Simulation summary

MnRh2Hg (P2_1/m) was studied in DFT-r2SCAN, where its average surface energy of the equilibrium crystal shape equals 0.88 J/m^2, its percentage area of the main crystallographic form in the equilibrium habit equals 58 %, its flatness of the equilibrium crystal shape equals 2.83 and its elongation of the equilibrium crystal habit equals 1.01.